First-principles data

r2SCAN gives Sn substituting for Zn near the a-Al₂O₃/a-InGaZn₄O₇ interface (distance from interface 1 into the amorphous InGaZn₄O₇: 2.3 Å) (remark: one site in one model; shallow levels aren't counted) a charge state stable throughout the band gap of amorphous InGaZn₄O₇ of 2 e. rev-vdW-DF2 predicts that the conversion of Rh(CH₃CH(CH₂)CH₃)Cl₂ + H to RhCl₂ + CH₃CH(CH₃)CH₃ (all species adsorbed) on the Al/Rh termination of RhAl(110) (remark: this method missed its lab check) has an activation barrier from reactants adsorbed at infinite separation of 0.77 eV. LAK + Landauer transport predicts that the Σ13 (510)[001] symmetric tilt grain boundary in bcc Nb (remark: the same calculation in r2SCAN missed its lab check) has an area-normalized resistance of 0.455 fΩ m², a mean electron reflectivity of 46.5 % and a Landauer conductance per unit area of 1.021 ×10¹⁵ S/m². harmonic transition-state theory on r²SCAN+rVV10//rev-vdW-DF2 predicts that AlH(CH₃)₂I* + ScI₂* → Al(CH₃)₂I* + ScHI₂* on Al₃Sc(111) (Al/Sc termination) (remark: the same calculation in rev-vdW-DF2 missed its lab check on barriers; the barrier may be too low, as DFT didn't follow the whole path; a lower minimum lies just before the saddle) has a log₁₀(k_1/s⁻¹), forward step, per site with θ = 1 for each adsorbed reactant, T = 200 °C of 13.0, a log₁₀(k_1/s⁻¹), forward step, per site with θ = 1 for each adsorbed reactant, T = 300 °C of 13.1 and a log₁₀(k_1/s⁻¹), forward step, per site with θ = 1 for each adsorbed reactant, T = 400 °C of 13.1. RPBE//rev-vdW-DF2 gives SiF₂I₂(a) → SiF₂I(a) + I(a) on the Si-terminated (111) face of TiSi₂, Strukturbericht C54 (remark: not checked against measurements) a reaction energy for separately adsorbed reactants and products of -0.81 eV. LAK on r²SCAN geometries gives an In atom (bonded to 5 O; 3.62 Å from the defect) at an O vacancy holding one H (charge +1; as H on metal; the missing O was bonded to 1 In and 2 Ga; nearest metals Ga at 1.8 Å, In at 2.3 Å, Ga at 2.7 Å, In at 3.6 Å and In at 3.6 Å) in amorphous In-Ga-Zn-O (In:Ga:Zn = 4:1:1) (remark: such values missed their lab check, which had only other elements; a learned potential made the glass; the sign means little, as η is near 1) a C_Q(¹¹⁵In) of 328 MHz. scalar-relativistic ωB97M-V gives a free pair of neutral beryllium and bromine atoms (pair energy minus the sum of the isolated-atom energies, lowest state found) (remark: not checked against measurements) a pair potential V(r) at r = 0.1 Å of 9751.3 eV, a pair potential V(r) at r = 0.125 Å of 6757.1 eV, a pair potential V(r) at r = 0.15 Å of 4884.3 eV, a pair potential V(r) at r = 0.2 Å of 2789.7 eV, a pair potential V(r) at r = 0.25 Å of 1756.6 eV and a pair potential V(r) at r = 0.3 Å of 1195.8 eV. ωB97M-V/SMD//B3LYP-D4 with no outer waters and a literature proton hydration energy gives the reversible dissociation of HNCS(aq) to NCS⁻(aq) and H⁺(aq) (ligand, in any protonation state: thiocyanate) (remark: this method missed its lab check; the method's mean absolute error on like measurements is 3.0 log units) an acidity constant pK_a at 25 °C of -1.1 and a standard Gibbs energy of reaction (Δ_rG°) at 25 °C of -6.0 kJ/mol. RPBE ΔSCF on r²SCAN+rVV10 geometries gives a surface Ti atom (bonded to 5 N, and to O of the adsorbate; 0.1 Å below the adsorbate-free surface's top heavy atom) beside intact adsorbed SiMe3(OMe) on bare, unpassivated (100) TiN (θ = 0.86 nm⁻²) (remark: its lab check passed, but had no case like this; its calibration, in a metal, may not carry over) a Ti 2p3/2 BE (vs. E_F, one-point calibration to experiment) of 454.90 eV. PBEsol on rescaled r²SCAN geometries (VASP) predicts that thallium replacing indium at the intrinsic stacking fault on the (111) plane in InSb (space group F4̄3m) (charge state 0, relative to its bulk site) (remark: not checked against measurements) has an E_site at d = 0.5 Å from the fault center (cation-face side, hexagonal layer) of 0.004 eV and a site energy at 3.3 Å from the fault center toward the anion face (hexagonal stacking) of -0.003 eV. r²SCAN with HSE06 band edges predicts that a nickel interstitial in monoclinic ZrO₂ (space group P2₁/c) (remark: a lower state may be missing; a further charge may be stable) has a highest stable charge state of 3 e and a lowest thermodynamically stable charge state of 0.00 e. DD-PBE0 predicts that the Cl dopant at the O site of amorphous In-Zn-O with cation ratio In:Zn = 2:1 (averaged over sites) (remark: a learned potential made the glass; not checked against measurements; the sites that gave a value needn't be typical) has a reaction energy ΔE for V_O (charge 0) + ½Cl₂ → filled site (charge +1) with E_F at the conduction band minimum (negative if favourable) of -1.74 eV. CCSD(T)//ωB97X-D3(BJ) predicts that the gas-phase dissociative ionization e⁻ + PH2(OMe) → PH(OMe) + H⁺ + 2 e⁻ (remark: not checked against measurements) has a minimum energy thermochemically required for the reaction at 0 K of 16.90 eV. RPBE//rev-vdW-DF2 predicts that VCl₄ (space group P2₁/c) (remark: not checked against measurements; open d shells are described poorly without a U) has an enthalpy of formation at 298 K from solid V and Cl₂ gas at 1 bar (harmonic approximation) of -1.128 eV per atom. harmonic transition-state theory on rev-vdW-DF2 predicts that the reaction Ru(dmbd)(CO)3* → Ru(CH3C(CH)C(CH2)CH3)(CO)3* + H* on Ru(0001) precovered with 7.5 O per nm² (1.59 nm² cell, dmbd: 2,3-dimethylbutadiene) (remark: this method missed its lab check on clean surfaces' barriers; may be too fast, as any rise to the separated fragments isn't counted) has a log10 of the reactive sticking coefficient at 300 °C, neglecting site blocking by the layer of 0.0. ωB97X-D3(BJ) gives gas-phase HI activation by Rh(CH₂CHCH₂)(CO) through oxidative addition to yield RhH(CH₂CHCH₂)I(CO) an I···H separation in the product after cleavage of this bond of 3.00 Å, a MBO(I···H) for the cleaved bond in the product of 0.03, a product Rh-I bond length (bond formed by the reaction) of 2.59 Å, a Mayer bond order of the new Rh-I bond in the product of 0.89, a product Rh-H bond length (bond formed by the reaction) of 1.49 Å and a Mayer bond order of the new Rh-H bond in the product of 0.93.